First-principles data

BN (boron nitride) (space group F-43m, #216), H interstitial, μ_tot(q = +1) = 0 μB, μ_tot(q = 0) = 1 μB by HISS → mass-weighted atomic displacement between the relaxed +1 and 0 charge states 0.90 amu^½ Å, maximum ionic displacement between the +1 and 0 charge states 0.47 Å
monoclinic hafnium oxide, complex formed by substitutional N on the O site and substitutional N on the O site, at O sites with 4 Hf neighbors (average 2.20 Å) and 4 Hf neighbors (average 2.20 Å), spin moment 0 μB in the 0 charge state and 1 μB in the -1 charge state, with the 0 charge state in a metastable structure by hybrid DFT (HSE06) (remark: one charge is never the lowest (negative U); a lower electronic state was found; the carrier changes its orbital on the way; the host also self-traps holes; such barriers missed their lab check, and real ones can be far lower) → hole capture barrier Eb (classical, CCD, initial charge state q = -1) 0.06 eV, nonradiative hole capture barrier in the Marcus approximation, charge state -1 before capture 0.00 eV
monocation [Sn(NH3)(OH)(H2O)2]⁺ in water solution, distorted seesaw, singlet by ωB97M-V/SMD//B3LYP-D4 with no outer waters → net atomic charge of tin from intrinsic atomic orbitals 1.11 e, intrinsic atomic orbital charge on the ammonia ligand 0.26 e, hydroxo ligand charge q(OH) from IAO population analysis -0.60 e, average H2O ligand charge (IAO) 0.11 e, IAO charge on the most positive H 0.427 e
a-Ga-Zn-O (cation ratio Ga:Zn = 1:5), Ga atom (neighbours O at 1.85, 1.86 and 1.88 Å; nearest metal Zn at 2.89 Å; 1.75 Å from the defect) with the most spin in its sphere at an O vacancy with one H 2.4 Å away (charge 0; as H on metal; the missing O was bonded to 1 Ga and 3 Zn; the metals nearest to the vacant site are Ga at 1.7 Å, Zn at 2.1 Å, Zn at 2.1 Å, Zn at 2.5 Å and Ga at 3.2 Å) by HSE06 on r2SCAN geometries (remark: not checked against measurements; a learned potential made the glass; this method's Ga and In couplings were 30 to 70% too small in two measured radicals; the isotropic part lacks core polarization; this form is never the stable one in HSE06) → a_iso for ⁶⁹Ga 2228 MHz, ⁶⁹Ga hyperfine tensor eigenvalue closest to zero 2150 MHz, principal value of A(⁶⁹Ga) with the second-largest magnitude 2153 MHz, ⁶⁹Ga hyperfine principal value (largest in magnitude) 2382 MHz
alpha-quartz silica, complex formed by substitutional P on the Si site and substitutional Sn on the Si site, μ_tot(q = 0) = 1 μB, μ_tot(q = -1) = 0 μB, q = 0 in a metastable atomic configuration by DD-r2SCAN (remark: one vibration describes it poorly; such barriers missed their lab check, and real ones can be far lower) → classical thermal barrier for electron capture from the 1D configuration-coordinate model, starting charge state 0 1.38 eV, Marcus electron-capture barrier, q = 0 0.43 eV
low-density non-crystalline InGaZnO4 (mass density 5.24 g/cm³), O vacancy holding two H (charge 0) by DFT (r2SCAN) (remark: not checked against measurements; a learned potential made the glass; with the core hole its sign may differ; some sites include a lasting rearrangement of the glass) → average over 9 defect sites of the mean initial-state O 1s core-level binding-energy shift of O atoms within 4 Å of the defect, relative to the same atoms without the defect 0.03 eV, initial-state O 1s core-electron binding energy shift (ΔCEBE) from the same atoms in the defect-free host, averaged over O within 4 Å of the defect, minimum of 9 sites sampled -0.20 eV, highest of 9 per-site averages of the initial-state O 1s XPS binding energy shift for oxygen within 4 Å of the defect, with respect to the same atoms in its absence 0.17 eV, scatter (1σ) of the initial-state O 1s binding-energy shift among 9 sites, each averaged over the O within 4 Å of the defect, relative to the same atoms without it 0.10 eV
a-Ga-Zn-O (cation ratio Ga:Zn = 1:2), O atom (bonded to 1 Ga and 2 Zn; 3.42 Å from the defect) at an O vacancy holding one H (charge -1; as H on metal; the missing O was bonded to 3 Ga; nearest metals Ga at 1.5 Å, Ga at 1.9 Å, Ga at 2.0 Å, Zn at 2.5 Å and Zn at 3.4 Å) by DFT (r2SCAN) (remark: not checked against measurements; a learned potential made the glass; it may ionize in a larger cell; metals trap two of the electrons, and in HSE06 such forms are almost never as stable as charge +1; without the cell's charged background, about 0.2 eV higher per unit of positive charge; with the core hole its sign may differ) → initial-state O 1s binding energy relative to the average for oxygen in the defect-free film -0.30 eV, O 1s binding energy shift in the initial-state approximation, relative to the same atom without the defect -0.29 eV
Ga dangling bond back-bonded to three N atoms near the HfO2/GaN(0001) interface, 0.7 Å into the GaN from interface 1, the Ga face, (0001), of GaN against HfO2, total charge 0, reaction: Ga-H → bare Ga + H on a nearby anion by RPBE (remark: one path at one site in one model; the products have a lower arrangement; not checked against measurements) → reverse barrier 0.02 eV, reaction energy ΔEr (EFS − EIS) 1.71 eV
wurtzite AlN(0001) capacitor with shorted RhAl(110) electrodes, 8 cation planes thick, CsCl-type RhAl strained to fit the film, abrupt single-domain model, polarized from bottom to top, with one N vacancy in the outermost layer at the top interface, one per 83 Å², neutral cell by r2SCAN+rVV10 (remark: not checked against measurements; the electrode is strained by up to 6.4%) → d(vacancy–nearest Rh) after relaxation 2.74 Å, d(vacancy–nearest N) after relaxation 2.99 Å, d(vacancy–nearest Al) after relaxation 1.67 Å
splitting of the silicon–oxygen bond in SiF3-OH by the joint action of H3PO4 and the H3O⁺ cation in water, reactants plus 3 explicit H2O, preformed etchant complex conc. 1 M, associative mechanism by ωB97M-V/SMD//B3LYP-D4 (remark: this method missed its lab check) → ΔG‡(25 °C, largest rise from reactants or any earlier minimum) 58.3 kJ mol⁻¹, log10 of the Eyring rate constant per bond (s⁻¹) at 25 °C and 1 M preassociated etchant 2.6
3C-SiC (space group F-43m), Mn on Si's site, 3C polytype, charge +1, spin 1, about Td symmetry, nucleus: Si with 4 C at 1.88 to 1.91 Å, 3.1 Å from the atom with the most spin, mean of 12 alike by hybrid DFT (HSE06) (remark: may be spin-contaminated; the isotropic part lacks core polarization) → ²⁹Si isotropic hyperfine coupling constant -15.2 MHz, b(²⁹Si) (A∥ = a + 2b) -1.12 MHz
the reaction Si2H6* → 2 SiH3* on Si-terminated NbSi2(10-12) precovered with 9.1 Cl per nm², 1.53 nm² cell by optB88-vdW//rev-vdW-DF2 (remark: the same calculation in rev-vdW-DF2 missed its lab check on clean surfaces' barriers; the layer has a lower arrangement that the search missed; the surface itself rearranges; counts from the reactant's rearranged layer; the top may be too high, as its layer is in a higher form than the reactant's; the search may have missed a lower arrangement of the layer; may include a further rebuilding of the surface; getting through the layer probably has a higher barrier; only an estimate, as no saddle converged) → transition-state energy relative to the gas-phase reactant 1.21 eV
Ti2AlC (space group P6_3/mmc, #194), substitutional Bi on the Al site by PBEsol on r2SCAN geometries (remark: not checked against measurements) → Bi impurity formation energy, referenced to bulk Bi and bulk Al -0.33 eV
β-Si3N4 (0001) slab with 6.0 surface NH2 and 6.0 surface NH per square nanometer, etch step (*N)HfF3 + HCl(g) → *NH + HfClF3(g) (HCl breaking the last Hf-N back bond; once the site has reacted with 2 HF; Hf in place of the reacting Si atom; the site also has a dative bond to *NH2), cell area 1.50 nm² by HSE06-D3(BJ)//r2SCAN+rVV10 (remark: not checked against measurements; a proton is already shared or passed in the adsorbed state) → binding energy of the reactant on the surface before reaction (negative if bound) -1.13 eV
amorphous Al2O3 between Ru(0001) electrodes, Ru atom (bonded to 9 Ru at 2.54 to 2.78 Å and 2 Al at 2.61 to 3.08 Å; in the electrode's outer plane) in a stack by PBEsol ΔSCF on r2SCAN geometries (remark: atoms' shifts narrowly missed their lab check; one small model of the interface; the stack has a lower, rebuilt form) → EB^F(Ru 3d, solid) − EB^V(Ru 3d, RuO4 gas) -14.98 eV, Ru 3d BE shift vs. the electrode-interior average -0.41 eV, initial-state Ru 3d CLS (vs. electrode interior average) -0.33 eV, core-hole screening contribution to the Ru 3d binding energy shift from the average line position inside the electrode -0.08 eV
zinc blende gallium arsenide (space group F-43m, #216), complex formed by an As antisite on the Ga site and a Ga antisite on the As site, charge +1, spin 1/2, about Cs symmetry, nucleus: Ga with 3 Ga at 2.39 to 2.49 Å and 1 As at 2.52 Å, part of the defect and with the most spin by DD-PBE0 on HSE06 geometries (remark: probably depends on the cell's size; sensitive to the k-mesh) → N↑ − N↓ in the atom's Voronoi cell 0.199 electrons